Calculations on a Li_Si center in α-Si3N4 (on the 6c site with 4 N neighbours at a mean 1.74 Å) with HSE (remark: this charge state isn't settled) yield a r_min(Li–N), charge state q = +3 of 1.94 Å, an off-centre displacement of the Li atom at charge +3 of 2.14 Å, a r_min(Li–N), charge state q = 0 of 1.87 Å, an off-centre displacement of the Li atom at charge 0 of 1.24 Å, a r_min(Li–N), charge state q = -1 of 1.86 Å and an off-centre displacement of the Li atom at charge -1 of 1.10 Å.